Simulation summary

crystal	symmetry	functional	remark	heat of formation [eV per atom]	expt.
BiI3	P-31m	r2SCAN	doubtful: it includes the strain energy of another functional's geometry	-0.70	BiI3 (R-3): formation enthalpy -151 kJ/mol (298 K)